Simulation summary

[DD-PBE0 on HSE06 geometries] rutile GeO2 [P42/mnm], Ir on Ge's site, charge +1, spin 1, about D2h symmetry, nucleus: Ge with 6 O at 1.85 to 1.92 Å, 2.94 Å from the atom with the most spin, mean of 2 alike: ⁷³Ge NQCC (eQV_zz/h) = 21.0 MHz, Voronoi spin population of the atom = -0.003 electrons